Formula; Symmetry; Case; Method; Result
Ba₃YMg₄; P4/mmm, no. 123; (112) surface; r²SCAN; work function 2.6 eV
Pt₃B; P6/mmm, no. 191; (112̄0) surface; r²SCAN; work function 5.4 eV
AgMg₂AlS₄; I4̄2m, no. 121; neutral sulfur vacancy defect; r2SCAN+rVV10; change of the net moment by a vacancy 0.00 μB
V₆PdGa; Pm3̄, no. 200; (211) surface; r²SCAN; work function 4.0 eV
Sc₆GeS₄; Cmcm, no. 63; -; r²SCAN; "shear modulus 49 GPa; Young's modulus 125 GPa"
InGaGeS; I2₁2₁2₁, no. 24; (110) surface; r²SCAN; surface energy 0.6 J/m²
In₃₂As₃₂F; R3m, no. 160; no spin; r²SCAN; volume 23 Å³ per atom
antiperovskite manganese copper nitride; Pm3̄m, no. 221; (210) surface; r²SCAN; surface energy 1.8 J/m²